DFT results

reaction CH₂CH* → CH₂* + CH* on Al-terminated D0₂₃-ZrAl₃(110)
functional: optB88-vdW//rev-vdW-DF2
remark: not checked against measurements
energy change of the surface reaction, each species adsorbed on its own: -0.53 eV

amorphous In-Ga-Zn oxide (In:Ga:Zn = 2:3:1), O atom (neighbours Zn at 1.96 Å (which has 4 O), In at 2.02 Å (4 O), In at 2.08 Å (5 O)), defect-free, quenched sample 7, 1 eV broadening, energy scale calibrated to ZnO's measured peak
functional: LAK with a full core hole on r2SCAN geometries
remark: such values missed their lab check; a learned potential made the glass
onset energy of the oxygen K-edge NEXAFS spectrum at the 0.25 Mb level: 531.48 eV
normalized first moment of the O K-edge XAS spectrum over 528–548 eV: 538.36 eV
position of the 1st of 5 absorption peaks at the O K edge: 533.0 eV
energy of the 2nd of 5 maxima in the oxygen K-edge X-ray absorption spectrum: 535.3 eV
O K-edge absorption peak energy (3rd of 5 peaks): 537.3 eV
O K-edge XAS peak position (4th of 5 peaks): 541.1 eV

a shorted capacitor of wurtzite Al0.67Sc0.33N (0001) between Rh(111) electrodes, 8 cation planes thick, ordered alloy with zigzag chains of the rarer cation, fcc Rh strained to fit the film, abrupt single-domain model, polarized from bottom to top, with one N moved from the film's outermost layer into the electrode at the top interface, one per 83 Å², neutral cell
functional: r2SCAN+rVV10
remark: not checked against measurements
minimum vacancy–scandium separation after structural relaxation: 2.36 Å
minimum vacancy–aluminum separation after structural relaxation: 2.57 Å
distance of the migrated N to its nearest Rh in the relaxed structure: 1.88 Å

amorphous GeS2, reaction Ge-S + H2S → Ge-SH + H-S of one molecule with one Ge-S bond, at one 2.42 Å bond picked for a low product, with the attacked Ge bonded to 2 S, and the leaving S to 2 Ge at an angle of 89° to the bond
functional: transition-state theory on r2SCAN+rVV10
remark: not checked against measurements; a learned potential made the glass; leaves out any barrier to the bond's final parting; no tunnelling or back reaction
lg A at 900 °C (prefactor A in s⁻¹, incl. ZPVE contribution): 13.8

interstitial Bi in amorphous Ti₃₈B₂₅N₃₇, initial guess: largest voids, structure relaxed, mean across sites
functional: r2SCAN meta-GGA
remark: a learned potential made the glass
Bader partial charge of bismuth at the transition state of the lowest-activation-energy hop: -0.41 e
atoms-in-molecules (AIM) volume of Bi at the saddle of the easiest diffusion jump: 27.6 Å^3
magnetic moment of Bi at the easiest hop's saddle: 0 Bohr magnetons
d_NN(Bi) at the saddle point of the lowest-barrier hop: 2.49 Å

NbN in P-6m2, vacancy-mediated La diffusion, substituting for Nb, as a complex with a vacant Nb site
functional: r2SCAN meta-GGA
Bader atomic charge of lanthanum in the transition-state configuration: 1.48 e
La magnetic moment at the saddle point: 0 Bohr magnetons
relaxation volume ΔV_rel at the transition state: 8.8 Å^3
d_min(La-N) at the TS: 2.33 Å
d_min(La-Nb) at the TS: 2.93 Å

indium on the hafnium site near the interface of a-HfO₂ on a-InGaZnO₄, d = 5.7 Å from interface 1 into a-HfO₂, local coordination 7 × O
functional: HISS
remark: one site in one model; involves a charge at which the stack's own anions bond to each other; not converged with the cell's size; the same calculation in HSE06 missed its lab check
effective correlation energy U (negative for negative-U behavior), charge state 0: -1.40 eV

amorphous Ga-Zn oxide (Ga:Zn = 1:5), Zn atom (bonded to 4 O at 1.93 to 2.15 Å), defect-free, quenched sample 5
functional: r2SCAN with semicore states
remark: such values missed their lab check; a learned potential made the glass
⁶⁷Zn quadrupole coupling constant (C_Q): 25.2 MHz

InP, P_In, charge +1, spin 1/2, about C3v symmetry, nucleus: In with 4 P at 2.56 to 2.57 Å, 10.51 Å from the atom with the most spin, mean of 3 alike
functional: PBEsol on HSE06 geometries
remark: its structure isn't quite that of the measured centre; the isotropic part lacks core polarization
isotropic part of the ¹¹⁵In hyperfine interaction: 36.1 MHz
axial component of the ¹¹⁵In hyperfine tensor, (A∥ − a_iso)/2: 1.12 MHz

4H-SiC in P63mc, Ga on Si's site next to Ti on Si's site, 4H polytype, charge 0, spin 1/2, on the hexagonal site of Si and the quasi-cubic site of Si, about Cs symmetry, nucleus: Si with 4 C at 1.85 to 1.90 Å, 1.85 Å from the atom with the most spin, mean of 2 alike
functional: r2SCAN on HSE06 geometries
remark: probably depends on the cell's size
net unpaired spin inside the atomic Voronoi polyhedron: 0.000 electrons

Ge(100)-(2×1), with one OH and one H on each dimer, and every OH on the same side of the row, surface Ge atom (bonded to H and 2 Ge, and to O of the adsorbate; 1.5 Å below the adsorbate-free surface's top heavy atom) beside reacted O2 (inserted into a surface Ge-Ge bond), coverage 0.78 per nm²
functional: r2SCAN+rVV10
remark: other products may be lower
bond length d(Ge-H): 1.54 Å
Ge-Ge bond length (min): 2.43 Å
largest bond length d(Ge–Ge): 2.45 Å
germanium–oxygen bond distance to the adsorbate: 1.83 Å

amorphous In-Zn oxide (In:Zn = 2:1), O atom (bonded to 3 In; 3.79 Å from the defect) at interstitial H (charge -1; as H on metal; nearest metals Zn at 1.6 Å, Zn at 1.8 Å, Zn at 2.9 Å, In at 2.9 Å and In at 3.1 Å)
functional: r2SCAN meta-GGA
remark: such values missed their lab check; a learned potential made the glass; usually not the lowest form at this charge
¹⁷O NMR quadrupolar coupling parameter C_Q: 2.61 MHz
electric field gradient asymmetry parameter: 0.57

Ta monomer at an A step (square microfacet) on Ir(111)
functional: transition-state theory on RPBE with r2SCAN+rVV10's prefactor
remark: the same calculation in r2SCAN+rVV10 missed its lab check on barriers
hop-over (roll-over) step-descent rate per path at 25 °C: 4e-08 s⁻¹
hop-over (roll-over) step-descent rate per path at 100 °C: 0.00039 s⁻¹
hop-over (roll-over) step-descent rate per path at 250 °C: 14 s⁻¹
hop-over (roll-over) step-descent rate per path at 400 °C: 4700 s⁻¹

a-GaZnO (Ga:Zn = 1:1), O atom (bonded to 1 Ga and 3 Zn; 3.06 Å from the defect) at an O vacancy (charge +2; the missing O was bonded to 4 Zn; nearest metals Zn at 1.8 Å, Zn at 2.1 Å, Zn at 2.4 Å, Zn at 2.5 Å and Ga at 3.0 Å)
functional: HSE06 on r2SCAN geometries
remark: such values missed their lab check; a learned potential made the glass
¹⁷O NMR quadrupolar coupling parameter C_Q: -3.89 MHz

reaction of InCl₂I with HI to form InClI₂ and HCl in the gas phase
functional: transition-state theory with Eckart tunneling on ωB97M-V//ωB97X-D3(BJ)
remark: this method missed its lab check on rates; overstated, as the saddle lies below the reactants
log10(k_∞/cm³ molecule⁻¹ s⁻¹) at 100 °C: -12.6
log10(k_∞/cm³ molecule⁻¹ s⁻¹) at 200 °C: -12.7
log10(k_∞/cm³ molecule⁻¹ s⁻¹) at 300 °C: -12.8
log10(k_∞/cm³ molecule⁻¹ s⁻¹) at 400 °C: -12.8

AlH₂(C₂H₅) + SiH₄ → AlH₃ + SiH₃CH₂CH₃ TS (ligand exchange, gas phase), singlet PES
functional: ωB97X-D3(BJ)
length of the forming Si–C bond: 2.26 Å
Mayer bond order of the incipient Si···C bond: 0.52

amorphous SiO₂ with a surface fluorine density of 4.1 nm⁻², surface Si atom (bonded to 4 O, and to O of the adsorbate; 3.1 Å below the adsorbate-free surface's top heavy atom) beside intact adsorbed BuPO3H2, areal coverage of 0.69 per square nanometer
functional: HSE06 ΔSCF on r2SCAN+rVV10 geometries
remark: its lab check passed, but had no case like this; one small patch, and a learned potential made the glass; the surface is metastable, as it has a lower form
Si 2p3/2 BE (vs. E_vac of the adsorbate-free surface, one-point calibration to experiment): 109.61 eV
Si 2p3/2 chemical shift referenced to the substrate's own Si 2p3/2 line: 0.05 eV

pre-reactive complex of the abstraction Pt(CH₃)₂(CO)₂ + NH₂ → Pt(CH₂)(CH₃)(CO)₂ + NH₃ in the gas phase, spin doublet
functional: ωB97X-D3(BJ)
C–H distance (bond broken in the reaction): 1.10 Å
C-H Mayer bond order (bond broken by the reaction): 0.95
r(N–H) for the bond made in the reaction: 2.70 Å
MBO of the N–H bond that forms in the reaction: 0.00

(0001) face of beta-Si₃N₄ bearing 6.0 fluorine atoms and 6.0 NH groups per square nanometer, etch step (*N)SiF3 + HF(g) + H2O(g) → *NH + H2O(g) + SiF4(g) (HF breaking the last Si-N back bond, with H2O as the proton's relay; once the site has reacted with 2 HF), A_cell = 1.50 nm²
functional: r2SCAN+rVV10
remark: not checked against measurements
total binding energy of the two coadsorbed reactants relative to the free molecules and surface (negative if bound): -1.13 eV
reaction energy from separated reactants to separated products: -0.77 eV
reaction energy ΔE_r (free reactants to adsorbed products, desorption excluded): -1.61 eV
E_des (both gaseous products together): 0.84 eV

hydroxylated β-Ga2O3(010), with 5.8 terminal OH and 5.8 bridging OH per nm², reaction O-Sn(NMe2)3* + H2O → O-Sn(NMe2)2(OH)* + HNMe2 (co-reactant's ligand exchange; following O-H* + Sn(NMe2)4 → O-Sn(NMe2)3* + HNMe2; the grafted Sn is bonded to one O and one OH of the surface), 1.37 nm² cell
functional: RPBE//r2SCAN+rVV10
remark: r2SCAN+rVV10 missed its lab check on barriers; a higher saddle may lie on the way; the reference surface relaxed to a lower form; the saddle may be that of another motion
E_a from the adsorbed state: 1.27 eV
transition state energy with respect to the isolated reactants: 0.99 eV
reverse activation barrier measured from the adsorbed final state: 0.70 eV

reactant complex of the gas-phase protolysis ScCp2Cl + CH3CH2OH → Sc(CH3CH2O)Cp2 + HCl, singlet spin state
functional: ωB97M-V//ωB97X-D3(BJ)
remark: not checked against measurements
relative enthalpy at 298 K (vs. separated reactants): -84.4 kJ mol⁻¹

tetragonal (P42/nmc) ZrO2 with Eu on 6.25% of the cation sites and compensating vacancies on 1.56% of the O sites, stress-free, one quasi-random Zr30Eu2O63 cell
functional: HSE06 hybrid DFT
remark: not checked against measurements; 4f levels left out
theoretical E_gap (counting any defect levels): 5.7 eV

Hf diffusion along the (10-12)[1-210] symmetric tilt grain boundary in hcp Ru
functional: RPBE
remark: the same calculation in r2SCAN missed its lab check
migration barrier of the Hf_Ru–V_Ru complex in the [1-210] direction: 2.25 eV
migration barrier of the Hf_Ru–V_Ru complex in the [10-1-1] direction: 3.21 eV

Mg6 cluster on Ta(110), most stable of the structures adsorbed flat
functional: r2SCAN+rVV10
shortest Mg-Mg distance in the cluster: 3.08 Å
minimum distance to surface Ta atoms: 2.86 Å
net spin magnetization of the cluster by Hirshfeld partitioning: 0.0 Bohr magnetons
cluster/support interaction energy with the isolated cluster kept at its adsorbed geometry (positive for attraction): 12.05 eV